Calculated properties

- monoclinic C13H22O in P21, #4: r2SCAN+rVV10 theoretical minimum direct band gap 4.02 eV
- triclinic C11H8Br3O7Re in P-1, #2: r2SCAN+rVV10 electron effective mass at 17° from the normal to the bc plane 12 m_0, electron effective mass along a direction 17° from [1−1−1] 30 m_0
- tetragonal BiIr4La2Sb3 in P-4m2, #115: r²SCAN DOS at the Fermi level 0.55 per eV per atom
- RbCo2SnCl8 in R-3: r2SCAN+U+rVV10 shifted to the HSE06 gap theoretical absorption edge offset above Eg 1.52 eV, direct absorption edge (α = 10 μm⁻¹) 2.81 eV, direct absorption coefficient at 589 nm 0.00 per μm, maximum theoretical PV efficiency for a 0.5-micrometer-thick absorber (direct absorption only) 3.6 %